{"formula": "Ba3Sr2Sc4NbO13", "sg": "P4/mmm, no. 123", "xc": "DFT (r2SCAN)", "elastic shear modulus [GPa]": 68, "E-modulus [GPa]": 173}
{"formula": "In3Te2Se", "sg": "I4/mmm", "xc": "r2SCAN+rVV10", "elastic shear modulus [GPa]": 16, "E-modulus [GPa]": 44}
{"formula": "RaAc5Sb2Te4", "sg": "P4/mmm, no. 123", "xc": "r2SCAN+rVV10", "elastic shear modulus [GPa]": 26, "E-modulus [GPa]": 66}
{"formula": "Cs2Nb3Se6", "sg": "P63/mcm", "xc": "DFT (r2SCAN)", "elastic shear modulus [GPa]": 26, "E-modulus [GPa]": 67}
{"formula": "Ba3Si6O12N2", "sg": "P-3, no. 147", "xc": "DFT (r2SCAN)", "elastic shear modulus [GPa]": 47, "E-modulus [GPa]": 118}
{"formula": "wolframite-type ScNbO4", "sg": "P2/c", "xc": "DFT (r2SCAN)", "elastic shear modulus [GPa]": 69, "E-modulus [GPa]": 184}
{"formula": "Pd7Te3", "sg": "C2/m, no. 12", "xc": "DFT (r2SCAN)", "elastic shear modulus [GPa]": 24, "E-modulus [GPa]": 66}
{"formula": "Hg6Cd11SnSe6S12", "sg": "P1, no. 1", "xc": "r2SCAN+rVV10", "elastic shear modulus [GPa]": 13, "E-modulus [GPa]": 35}
{"formula": "GeSi19C20", "sg": "Pm", "xc": "r2SCAN+rVV10", "elastic shear modulus [GPa]": 199, "E-modulus [GPa]": 462}
{"formula": "In3Te4", "sg": "R-3m", "xc": "r2SCAN+rVV10", "elastic shear modulus [GPa]": 17, "E-modulus [GPa]": 43}
{"formula": "RbFeSe2", "sg": "C2/c, no. 15", "xc": "r2SCAN+rVV10", "elastic shear modulus [GPa]": 9, "E-modulus [GPa]": 24}
{"formula": "LiY9W4O24", "sg": "P-1", "xc": "DFT (r2SCAN)", "elastic shear modulus [GPa]": 64, "E-modulus [GPa]": 167}
{"formula": "YBi7S12", "sg": "P2_1/m, no. 11", "xc": "r2SCAN+rVV10", "elastic shear modulus [GPa]": 22, "E-modulus [GPa]": 56}
{"formula": "Fe3Ni18Al2B6", "sg": "R-3m, no. 166", "xc": "DFT (r2SCAN)", "elastic shear modulus [GPa]": 89, "E-modulus [GPa]": 236}
{"formula": "Chevrel Mo3Se4", "xc": "r2SCAN+rVV10", "elastic shear modulus [GPa]": 20, "E-modulus [GPa]": 53}
{"formula": "CoRuAs2", "sg": "Pmn2_1, no. 31", "xc": "DFT (r2SCAN)", "elastic shear modulus [GPa]": 85, "E-modulus [GPa]": 216}
{"formula": "Ru2TaSn", "sg": "I4/mmm", "xc": "DFT (r2SCAN)", "elastic shear modulus [GPa]": 107, "E-modulus [GPa]": 280}
{"formula": "K2ZnGeO4", "sg": "Pca2_1, no. 29", "xc": "DFT (r2SCAN)", "elastic shear modulus [GPa]": 27, "E-modulus [GPa]": 71}
{"formula": "Cu3As", "sg": "I4/mmm", "xc": "DFT (r2SCAN)", "elastic shear modulus [GPa]": 25, "E-modulus [GPa]": 71}
{"formula": "Ba5SrO6", "sg": "C2/m", "xc": "DFT (r2SCAN)", "elastic shear modulus [GPa]": 39, "E-modulus [GPa]": 101}
{"formula": "CoV2O4", "sg": "I4_1/amd, no. 141", "xc": "r2SCAN+U", "elastic shear modulus [GPa]": 68, "E-modulus [GPa]": 182}
{"formula": "NiPd4InAs", "sg": "P4/mmm, no. 123", "xc": "DFT (r2SCAN)", "elastic shear modulus [GPa]": 57, "E-modulus [GPa]": 153}
{"formula": "Cu4In3Si4BS16", "sg": "P-4, no. 81", "xc": "DFT (r2SCAN)", "elastic shear modulus [GPa]": 26, "E-modulus [GPa]": 67}
{"formula": "BaLa2O2N", "sg": "P-3m1, no. 164", "xc": "r2SCAN+rVV10", "elastic shear modulus [GPa]": 59, "E-modulus [GPa]": 152}